{"formula": "B2 CsI", "xc": "r²SCAN+rVV10", "average Bader volume of Cs [Å^3]": 39.2, "average Bader volume of I [Å^3]": 54.1}
{"formula": "C₁₇H₁₁IN₆", "sg": "Cc, no. 9", "xc": "r²SCAN+rVV10", "average C Bader charge [e]": 0.42, "average H Bader charge [e]": 0.10, "average N Bader charge [e]": -1.25, "average I Bader charge [e]": -0.71}
{"formula": "SrSc₄Ag₅", "sg": "P4/mmm, no. 123", "xc": "r2SCAN", "real permittivity ε′ at 633 nm": -2.4, "dielectric loss factor ε″ at 633 nm wavelength": 8.2}
{"formula": "Li₂CeCu₂S₄", "sg": "C2/m, no. 12", "xc": "r²SCAN shifted to the HSE06 gap", "refractive index at 589 nm in a direction 26° from the a axis": 2.77, "n (E ∥ b, λ = 589 nm)": 3.00, "refractive index at 589 nm at 57° to the c axis": 3.84}
{"formula": "BaAu₂SnS₄", "sg": "C222₁, no. 20", "xc": "r²SCAN+SOC", "valence-band spin splitting [meV]": 0.00, "linear spin-splitting coefficient for holes [eV Å]": 0.20, "spin-orbit-induced spin splitting in the conduction band [meV]": 0.00, "CB spin-splitting coefficient α [eV Å]": 0.23}
{"formula": "NiMn₅(PO₄)₆", "sg": "R3, no. 146", "xc": "r²SCAN+U", "enthalpy of formation [eV per atom]": -2.21}
{"formula": "CsKCuSb", "sg": "Cmcm, no. 63", "xc": "r²SCAN+rVV10", "valence-band separation E_v1 − E_v2 [eV]": 0.75}
{"formula": "Cu₂ZrTeSeS", "sg": "C2/m, no. 12", "xc": "r2SCAN", "3d-projected electron count per Cu site in the occupied bands": 9.7, "occupied Cu 3d band center relative to the valence band maximum [eV]": -2.91, "4d-projected electron count per Zr site in the occupied bands": 2.8, "5s-projected electron count per Te site in the occupied bands": 1.8, "occupied Te 5s band center relative to the valence band maximum [eV]": -11.42, "5p-projected electron count per Te site in the occupied bands": 4.5}
{"formula": "Ag₅CoF₈", "sg": "I4̄, no. 82", "xc": "r²SCAN+U", "E_VBM − E_VBM(opposite spin) [eV]": 0.05, "absolute difference between majority- and minority-spin CBM energies [eV]": 0.67}
{"formula": "Ni₂RhPt₅", "sg": "Pbam, no. 55", "xc": "r2SCAN", "Ni atomic magnetic moment μ(Ni) [μ_B]": 1.02, "Rh atomic magnetic moment μ(Rh) [μ_B]": 0.54}
{"formula": "TlHF2", "sg": "I4/mcm", "xc": "r2SCAN", "electron density-of-states effective mass [m_e]": 0.83, "conduction-band effective DOS at 300 K [per cm³]": 1.9e+19, "energy of the next conduction band above the lowest one [eV]": 1.31, "hole effective mass [m_e]": 1.1, "DOS effective mass m*_DOS (holes) [m_e]": 1.2, "valence band effective density of states N_v at 300 K [per cm³]": 3.2e+19}
{"formula": "C₁₅H₁₅ClN₂O₃", "sg": "P1̄, no. 2", "xc": "r²SCAN+rVV10 shifted to the HSE06 gap", "threshold energy for direct absorption of 1 per micrometer [eV]": 3.97, "calculated absorption edge offset above E_g [eV]": 0.13, "threshold energy for direct absorption of 10 per micrometer [eV]": 4.05, "α at 589 nm (direct transitions only) [per μm]": 0.00, "theoretical maximum power conversion efficiency of a 0.5 μm thick solar cell from direct absorption [%]": 0.0}
{"formula": "YScCo₂Ge₂", "sg": "P3̄m1, no. 164", "xc": "r2SCAN", "average Y Bader charge [e]": 1.71, "average Sc Bader charge [e]": 1.47, "average Co Bader charge [e]": -0.51, "average Ge Bader charge [e]": -1.08}
{"formula": "SrGaAs", "sg": "Pnma, no. 62", "xc": "HSE06", "calculated energy gap [eV]": 0.00}
{"formula": "ordered In₀.₄Ga₀.₆", "sg": "R3̄m, no. 166", "xc": "r2SCAN", "orbital-resolved DOS at E_F for In 5s (eV⁻¹ per In atom)": 0.10, "orbital-resolved DOS at E_F for In 5p (eV⁻¹ per In atom)": 0.23, "orbital-resolved DOS at E_F for Ga 4s (eV⁻¹ per Ga atom)": 0.079, "orbital-resolved DOS at E_F for Ga 4p (eV⁻¹ per Ga atom)": 0.27}
{"formula": "Ca3Au2Sn4", "sg": "C2/m", "xc": "r2SCAN", "ε_2 at 0.5 eV excluding the intraband (Drude) term": 54, "ε_2 at 0.75 eV excluding the intraband (Drude) term": 27, "ε_2 at 1 eV excluding the intraband (Drude) term": 22, "ε_2 at 1.25 eV excluding the intraband (Drude) term": 22, "ε_2 at 1.5 eV excluding the intraband (Drude) term": 27, "ε_2 at 2 eV excluding the intraband (Drude) term": 26}